Computed values

Measurements on SrZnSi (P63/mmc) find a = 4.3, c = 9.02 Å (Ni2In type, X-ray diffraction). According to DFT (r2SCAN), SrZnSi (P63/mmc) has a lattice constant a of 4.271 Å and a lattice constant c of 9.052 Å. According to DFT (r2SCAN), MgZn3S2TeSe (Pm) has a shear modulus (VRH average) of 25.88 GPa, a Hill Young's modulus EH of 67.93 GPa, a maximum zone-centre vibrational frequency of the computational cell of 347.1 1/cm, a ν_VRH of 0.312, a polycrystalline longitudinal sound velocity of 4.640 km/s and an isotropic aggregate VS of 2.424 km/s.